Simulation summary

[HSE06, on the structure from r2SCAN+rVV10, of the electrons alone, at long wavelengths] trigonal potassium fluorogermanate: refractive index in HSE06 = 1.420, birefringence in HSE06 = 0.011 [experimental value: refractive index 1.383 (at 589 nm, middle principal value)]
[HSE06, on the structure from r2SCAN+rVV10, of the electrons alone, at long wavelengths] sodium fluorotitanate in P321: refractive index in HSE06 = 1.418, birefringence in HSE06 = 0.011 [experimental value: refractive index 1.412 (hexagonal, at 589 nm, along c)]